Simulation summary

Q: What does HSE06+D3 give for BaWN3 (P2_1/c)?
A: The calculated minimum direct energy gap is 2.33 eV, the ρ is 7.59 g/cm³ and the formation energy with respect to competing phases is 68 meV per atom.

Task: estimate the the Bethe-Salpeter equation for an X-ray absorption spectrum (on r²SCAN's bands) result for NaMgBO3 (C2/c).
Answer: σ_abs at the first O K-edge XAS peak (BSE) 1.75 Mb

Task: estimate the hybrid DFT (HSE06) result for Mg(ClO4)2 (P2_1/c).
Answer: calculated minimum direct energy gap 8.01 eV

Q: What does DFT (r2SCAN) give for Sc4Zn3Ga (R-3m)?
A: The width of the photon-energy range with indefinite permittivity is 0.00 eV, the CIELAB chroma is 3, the lightness L* is 77, the a* (CIE 1976 L*a*b*) is 1, the b* value is 3 and the lowest of the three principal plasma energies is 3.60 eV.

Q: What does HSE06, on the structure from r²SCANh, of the electrons alone, at long wavelengths give for BaHgS2 (Pmc2_1)?
A: The index of refraction calculated with HSE06 is 2.365 and the optical birefringence from the HSE06 hybrid functional is 0.033.

Q: What does DFT (r2SCAN) give for KTlBi (C2/m)?
A: The ρ is 6.78 g/cm³, the formation energy with respect to competing phases is -4 meV per atom, the energy of cohesion is 2.08 eV/atom and the N(E_F) is 0.44 per eV per atom.

Task: estimate the Ziman's formula (on r²SCAN's electron-phonon coupling, with PBEsol's spin-orbit correction) result for RbAgSn (I4/mmm).
Answer: (1/ρ)(dρ/dT) of the phonon-limited resistivity at room temperature in r2SCAN with any SOC correction 0.339 % per K

Q: What does r²SCAN, from the Fermi surface give for W2Si (Fddd)?
A: The directionally averaged Drude plasma energy is 3.32 eV.

Task: estimate the DFT (r2SCAN) result for Sc6Ni16Ge7 (Fm-3m).
Answer: compression modulus 162 GPa

Task: estimate the Meep, on r²SCAN result for Ti6MoCo5 (Immm) (gap: HSE06, wavelength: 193, period: 100, width: 30, height: 300).
Answer: extinction ratio of the wire-grid polariser at a wavelength of 193 nm 24.7 dB and optical transmission through the wire-grid polarizer (WGP) at 193 nm 17 %

Task: estimate the HSE06, of the electrons alone, at long wavelengths result for tialite (Al2TiO5).
Answer: n_max − n_min 0.090 and index of refraction 1.905
Experiment gives it a refractive index of 1.98 (orthorhombic, at 589 nm, least principal value).

Task: estimate the the Boltzmann equation for a metal (on r²SCAN's electron-phonon coupling, with PBEsol's spin-orbit correction) result for Sr2IrCu (R3m).
Answer: electron λ_mfp (300 K, r2SCAN, any SOC correction applied) 33.9 nm, phonon-limited electrical resistivity at room temperature 26.23 μΩ-cm, 300 K resistivity of 8-nm-wide square nanowires from r2SCAN, corrected for spin-orbit interaction where applicable 60.6 μΩ-cm, electron transport relaxation time τ_tr at room temperature (Drude model, r2SCAN, incl. any SOC correction) 40.1 fs, ρ_max/ρ_min over directions (r2SCAN, SOC-corrected where applicable) 1.88 and electrical resistivity due to phonon scattering at room temperature in the direction of highest conductivity (r²SCAN plus any spin-orbit coupling correction) 18.05 μΩ-cm